Simulation summary

compound & case & functional & remark & E_ads of the molecule (negative = bound) [eV] \\
\hline
amorphous SiO2 with 4.1 OH per nm² & Hf(NO3)4 adsorbed on a full inhibitor layer of (dimethylamino)trimethylsilane (bound by SiMe3(NMe2) + H* → SiC3H9* + C2H7N; 2.8 per nm²), less one molecule per cell,, 1.45 nm² cell & rev-vdW-DF2//r²SCAN+rVV10 & not checked against measurements; one patch of a glass that a learned potential made; the slab has a lower form & -0.77 \\